Computed values

B3LYP-D4/C-PCM predicts that the intermediate in the aqueous cleavage of the Si-Br bond of Si(SiH3)3-Br (a cluster model of silicon after a halogen's etch) by F⁻ (3 further explicit waters, etchant at 1 mol/L, associative path; at this point: adduct) has a Si-Br distance (bond to the leaving group) of 2.984 Å, a Si-F distance (new bond) of 1.712 Å and an angle between the new bond and the bond to the leaving group of 177 degrees. TASK predicts that an O vacancy near the interface of orthorhombic Hf0.5Zr0.5O2(100) on amorphous SiO2 (1.8 Å into the orthorhombic Hf0.5Zr0.5O2 from interface 1, at a site bonded to 2 Hf + 1 Zr) (remark: one site in one model; the defect moves or rebonds away from this site; the same calculation in HSE06 missed its lab check) has a transition level above valence band of orthorhombic Hf0.5Zr0.5O2 (+2/0) of 4.54 eV. RPBE//rev-vdW-DF2 predicts that Co(PF3)2* on Co/Si-terminated CoSi(100) (remark: the same calculation in rev-vdW-DF2 missed its lab check; a bond is so stretched that an adsorbate may be little more than its pieces; some starts fell apart, so it may be short-lived) has a formation energy (against Co(s), HF(g), PH3(g) and H2(g)) of -3.48 eV. DFT (r2SCAN) predicts that Sb_N at the inversion domain boundary with the IDB* structure on the (10-10) plane in AlN (aluminum nitride) [P6_3mc] (defect charge of 0) (remark: not checked against measurements) has a segregation energy (on the site nearest the fault plane, negative if bound) of 0.177 eV and a segregation energy (on the lowest site near the fault, negative if bound) of -0.060 eV. rev-vdW-DF2 gives the band of the antisymmetric C-H stretch of CH3 bonded to C (6 modes per cell) at the reacting site after the step N-H* + Hf(NEtMe)4 → N-Hf(NEtMe)3* + HNEtMe on NH2/NH-terminated β-Si3N4(0001) (6.0 NH2 nm⁻², 6.0 NH nm⁻²) (1.5 nm² supercell) (remark: not checked against measurements; the product may have lower forms) an infrared intensity (per cell, field normal to the surface) of 30 km/mol. PBE0-D3(BJ)//ωB97X-D3(BJ) gives the gas-phase dissociation Ir(MeCp)(cod) → Ir(MeCp) + cod (cod: 1,5-cyclooctadiene) (remark: not checked against measurements) a bond dissociation energy at 0 K of 5.37 eV. r2SCAN+rVV10//rev-vdW-DF2 gives H2O_ads → OH_ads + H_ads on aluminum-terminated Al3Ta(110) (remark: the same calculation in rev-vdW-DF2 missed its lab check) an activation barrier from the adsorbed reactant of 0.58 eV and an energy of the transition state relative to the gas-phase reactant of -0.06 eV. DD-RSH-CAM gives interstitial N in monoclinic ZrO2 [P21/c] (remark: a lower state may be missing; the guest may have taken a host atom's site; this method missed its lab check) a transition level above valence band (-1/-3) of 4.54 eV and a transition level below conduction band (-1/-3) of 1.75 eV. LAK on r2SCAN geometries predicts that an H atom (nearest O at 0.995 and 2.49 Å; its O has Zn at 1.89 Å (which has 4 O), Ga at 2.03 Å (5 O), Ga at 2.29 Å (5 O)) at interstitial H (charge 0; as a hydroxyl; nearest metals Ga at 2.1 Å, Ga at 2.4 Å, Zn at 2.4 Å, Ga at 2.6 Å and Ga at 3.3 Å) in amorphous In-Ga-Zn oxide (In:Ga:Zn = 1:4:1) (remark: a learned potential made the glass; it may ionize in a larger cell; this form is never the stable one in HSE06) has a net s spin on the atom (in its PAW sphere) of -0.003 electrons. B2GP-PLYP-D3(BJ)//ωB97X-D3(BJ) predicts that gaseous ZnCl2(SMe2) (name: dichloro(dimethyl sulfide)zinc) (remark: not checked against measurements) has a vertical ionization energy of 9.89 eV, an adiabatic ionization energy (the cation is in loosely held pieces) of 8.95 eV, an adiabatic electron affinity of 0.59 eV and an anion vertical detachment energy of 1.82 eV. r2SCAN+rVV10 predicts that GaMe3 adsorbed on bare β-Mo2N(001) (associative (non-dissociative) adsorption at 0.69 nm⁻²) (remark: this method missed its lab check; the surface is metastable, as it has a lower form) has an adsorption energy (negative if bound) of -2.41 eV. rev-vdW-DF2 gives the reaction Al(EtCp)* → Al* + (EtCp)* on Al-terminated RuAl(100) (remark: DFT didn't follow the whole path) a Al-C distance in the transition state (breaking bond) of 2.86 Å, a magnitude of the transition state's imaginary frequency (rigid slab) of 57 cm-1, a net Bader charge on the adsorbate in the transition state of -2.06 e and a zero-point correction to the forward barrier of -0.12 eV.